## [TiO(H₂PO₄)(H₂O)₄]⁺(aq), distorted octahedral, singlet, ligand bound by 1 phosphoryl O, protonated at phosphoryl O ×2; ligand, in any protonation state: phosphate
B3LYP-D4/C-PCM with no outer waters results
bond length from Ti to the ligand's phosphoryl O: 1.949 Å
Ti–oxo bond length: 1.619 Å
shortest bond distance between titanium and an aqua ligand: 2.075 Å
d_max(Ti–OH2): 2.630 Å

## [TiO(H₂P₂O₇)(H₂O)₃] dissolved in water, distorted octahedral, singlet, ligand bound by 2 phosphoryl O, protonated at phosphoryl O ×2; ligand, in any protonation state: pyrophosphate
B3LYP-D4/C-PCM with no outer waters results
bond length from Ti to the ligand's phosphoryl O: 1.976 Å
Ti–oxo bond length: 1.630 Å
shortest bond distance between titanium and an aqua ligand: 2.105 Å
d_max(Ti–OH2): 2.463 Å